Computed values

BiCuAuAg (P3m1), at the lattice parameters of AgAuCuSn
functional: AM05
mean density of states in a window of roughly ±0.2 eV centred on E_F: 0.316 states/eV per atom

W2PtSi3 (Cm)
functional: DFT (PBEsol)
mean density of states in a window of roughly ±0.2 eV centred on E_F: 0.468 states/eV per atom

RuFe5Pt2 (Cmmm)
functional: DFT (PBE)
mean density of states in a window of roughly ±0.2 eV centred on E_F: 1.360 states/eV per atom
spin polarisation in the vicinity of the Fermi level: -3.66 %
maximum spin magnetic moment on a single atom: 2.698 μ_B

IrRh2Co3 (Cm), +6.75% shear strain between [010] and [001]
functional: DFT (PBEsol)
mean density of states in a window of roughly ±0.2 eV centred on E_F: 1.361 states/eV per atom
spin polarisation in the vicinity of the Fermi level: 7.01 %
maximum spin magnetic moment on a single atom: 1.592 μ_B
ΔE vs. the undeformed cell: 21.87 meV per atom
tangential stress: 8.341 GPa

TaZrBa2O6 (P4/mmm), under uniaxial strain of -2% in the [100] direction
functional: DFT (PBEsol)
mean density of states in a window of roughly ±0.2 eV centred on E_F: 0.179 states/eV per atom
ΔE vs. the undeformed cell: 6.028 meV per atom
uniaxial tensile stress (negative in compression): -7.092 GPa

BiAuTe2 (P3m1)
functional: DFT-LDA
mean density of states in a window of roughly ±0.2 eV centred on E_F: 0.308 states/eV per atom

ZnCu3NiCo3 (P-6m2), at a pressure of 8 GPa
functional: PW91
mean density of states in a window of roughly ±0.2 eV centred on E_F: 0.808 states/eV per atom
spin polarisation in the vicinity of the Fermi level: -52.39 %
maximum spin magnetic moment on a single atom: 1.482 μ_B

L12 MnPt3 (Pm-3m)
functional: DFT (PBEsol)
mean density of states in a window of roughly ±0.2 eV centred on E_F: 0.804 states/eV per atom
average electron speed at the Fermi level: 4.111 10⁵ m/s
spin polarisation in the vicinity of the Fermi level: 28.92 %
maximum spin magnetic moment on a single atom: 3.706 μ_B
expt.: ordered moment = 3.64 μB (Cu3Au type, for Mn)

Zr2NO (R-3m), at 7.5 GPa
functional: LAK
mean density of states in a window of roughly ±0.2 eV centred on E_F: 0.362 states/eV per atom
average electron speed at the Fermi level: 7.706 10⁵ m/s

AgZr (P4/nmm), at the lattice parameters of TiAg
functional: DFT (PBEsol)
remark: doubtful
mean density of states in a window of roughly ±0.2 eV centred on E_F: 0.582 states/eV per atom
average electron speed at the Fermi level: 4.111 10⁵ m/s

HfTa (Cmmm)
functional: LDA (VWN)
mean density of states in a window of roughly ±0.2 eV centred on E_F: 1.698 states/eV per atom
average electron speed at the Fermi level: 4.056 10⁵ m/s

CrSe2, sheet
functional: DFT (PBE)
mean density of states in a window of roughly ±0.2 eV centred on E_F: 0.785 states/eV per atom
spin polarisation in the vicinity of the Fermi level: 85.48 %
average two-dimensional elastic modulus E_2D: 48.86 N/m
maximum spin magnetic moment on a single atom: 2.357 μ_B

Cd3Pd (Pm-3m), under uniaxial strain of +1.5% in the [001] direction
functional: DFT (PBEsol)
mean density of states in a window of roughly ±0.2 eV centred on E_F: 0.306 states/eV per atom
average electron speed at the Fermi level: 11.88 10⁵ m/s
ΔE vs. the undeformed cell: 0.370 meV per atom
uniaxial tensile stress (negative in compression): 0.413 GPa

Pt2LaSi (R-3m), at the lattice parameters of LaNi2Si
functional: DFT-LDA
mean density of states in a window of roughly ±0.2 eV centred on E_F: 0.449 states/eV per atom
average electron speed at the Fermi level: 6.535 10⁵ m/s

FeTiLa2O6 (P4/mmm)
functional: PBE+U
mean density of states in a window of roughly ±0.2 eV centred on E_F: 0.226 states/eV per atom
spin polarisation in the vicinity of the Fermi level: -71.78 %
maximum spin magnetic moment on a single atom: 3.982 μ_B

Al6WTi (P4/mmm), (001) in-plane biaxial strain of -0.8%
functional: DFT (PBE)
mean density of states in a window of roughly ±0.2 eV centred on E_F: 0.334 states/eV per atom
ΔE vs. the undeformed cell: 1.960 meV per atom
mean in-plane normal stress in the tension-positive convention: -2.537 GPa

In2GaP2Bi (P3m1), (0001) in-plane biaxial strain of -0.5%
functional: DFT (PBEsol)
mean density of states in a window of roughly ±0.2 eV centred on E_F: 0.046 states/eV per atom
ΔE vs. the undeformed cell: 0.558 meV per atom
mean in-plane normal stress in the tension-positive convention: -0.610 GPa

IrTi2HfSi4 (Pm), (001) in-plane biaxial strain of +1.5%
functional: DFT (PBEsol)
mean density of states in a window of roughly ±0.2 eV centred on E_F: 0.495 states/eV per atom
ΔE vs. the undeformed cell: 4.646 meV per atom
mean in-plane normal stress in the tension-positive convention: 3.470 GPa

BiAuSe2 (P3m1), at a pressure of 8 GPa
functional: PBE+D3(BJ)
mean density of states in a window of roughly ±0.2 eV centred on E_F: 0.702 states/eV per atom

WGeSi (I4mm)
functional: DFT (PBEsol)
mean density of states in a window of roughly ±0.2 eV centred on E_F: 0.160 states/eV per atom
average electron speed at the Fermi level: 4.934 10⁵ m/s
Voigt–Reuss–Hill shear modulus: 167.3 GPa
polycrystalline Young's modulus (Hill): 396.8 GPa
elastic stiffness coefficient c11: 385.1 GPa
elastic stiffness coefficient c12: 134.4 GPa

Hg2AsI (R3m), ε_biax = +1.6% in the (0001) plane, all other strains zero
functional: DFT (PBEsol)
mean density of states in a window of roughly ±0.2 eV centred on E_F: 0.088 states/eV per atom
ΔE vs. the undeformed cell: 4.666 meV per atom
mean in-plane normal stress in the tension-positive convention: 1.360 GPa

MnBaPAs (I4/mmm), (110) in-plane biaxial strain of +1.6%
functional: DFT (PBE)
remark: doubtful
mean density of states in a window of roughly ±0.2 eV centred on E_F: 0.268 states/eV per atom

nickel subselenide (R32), at the lattice parameters of Ni3S2
functional: DFT (PBE)
mean density of states in a window of roughly ±0.2 eV centred on E_F: 0.368 states/eV per atom
direction-averaged Drude plasma frequency: 3.529 eV
ħω_p,ab: 3.520 eV
ħω_p,c: 3.548 eV
⟨ρλ⟩ (orientational average): 17.29 10⁻¹⁶ Ω m²
(ρλ)_ab: 17.44 10⁻¹⁶ Ω m²

Ga2B3N4As (R3m), (0001) in-plane biaxial strain of -1.2%
functional: DFT (PBE)
mean density of states in a window of roughly ±0.2 eV centred on E_F: 0.130 states/eV per atom

InBSb2 (R3m), at a pressure of 4.5 GPa
functional: AM05
mean density of states in a window of roughly ±0.2 eV centred on E_F: 0.308 states/eV per atom
average electron speed at the Fermi level: 5.772 10⁵ m/s

Ni6PtFe (P4/mmm), under uniaxial strain of +3% in the [110] direction
functional: DFT (PBE)
mean density of states in a window of roughly ±0.2 eV centred on E_F: 1.265 states/eV per atom
spin polarisation in the vicinity of the Fermi level: -66.72 %
maximum spin magnetic moment on a single atom: 2.882 μ_B
ΔE vs. the undeformed cell: 7.293 meV per atom
uniaxial tensile stress (negative in compression): 6.232 GPa

SbGa3N4 (Pm)
functional: DFT (PBE)
remark: doubtful
mean density of states in a window of roughly ±0.2 eV centred on E_F: 0.062 states/eV per atom

Al2Co2Ni (P3m1)
functional: LAK
mean density of states in a window of roughly ±0.2 eV centred on E_F: 0.675 states/eV per atom
spin polarisation in the vicinity of the Fermi level: -40.68 %
maximum spin magnetic moment on a single atom: 2.043 μ_B

NbGeSb (P4/nmm), +1.5% uniaxial strain along [110]
functional: DFT (PBEsol)
mean density of states in a window of roughly ±0.2 eV centred on E_F: 0.281 states/eV per atom
ΔE vs. the undeformed cell: 3.324 meV per atom
uniaxial tensile stress (negative in compression): 3.701 GPa

Pt2Co3W5 (P4/mmm), sheared by +3% between the [001] and [100] axes
functional: DFT (PBE)
mean density of states in a window of roughly ±0.2 eV centred on E_F: 0.679 states/eV per atom
ΔE vs. the undeformed cell: 7.116 meV per atom
tangential stress: 5.327 GPa

SbTaP2I2 (P-6m2)
functional: DFT-LDA
mean density of states in a window of roughly ±0.2 eV centred on E_F: 0.431 states/eV per atom

LaB2 (P6/mmm), (11-20) in-plane biaxial strain of +3%
functional: optB88-vdW
mean density of states in a window of roughly ±0.2 eV centred on E_F: 0.517 states/eV per atom
average electron speed at the Fermi level: 5.808 10⁵ m/s
mean in-plane normal stress in the tension-positive convention: 1.086 GPa